Within r²SCAN, SrWMoO7 (P21/c, no. 14) is found to have an elastic shear modulus of 18 GPa and a modulus of elasticity of 45 GPa.
Mg6Cd2SeS7 (P-4m2, no. 115) was studied in r²SCAN, where its elastic shear modulus equals 19 GPa and its modulus of elasticity equals 53 GPa.
Within r²SCAN, BaNb3S6 (P-62m, no. 189) is found to have an elastic shear modulus of 34 GPa and a modulus of elasticity of 87 GPa.
Within r²SCAN, Sc4Co2Cd2In3 (P2/m, no. 10) is found to have an elastic shear modulus of 37 GPa and a modulus of elasticity of 94 GPa.